DFT results

## Ta4CN3 (Fmm2)
DFT (PBE) results
remark: doubtful: it includes the strain energy of another functional's geometry
excess enthalpy over a mechanical mixture of P6̄m2 TaC and P6̄m2 TaN: -33.53 meV per atom